Crystal; Space group; Case; Method; Heat of solution of Rh [eV]; Heat of solution of Rh at saturation [eV]; Change of volume by one atom of Rh [Å³]
orthorhombic Ir₂Si; #62; rhodium dissolved at low concentration; r2SCAN meta-GGA; -0.42; -0.06; -0.6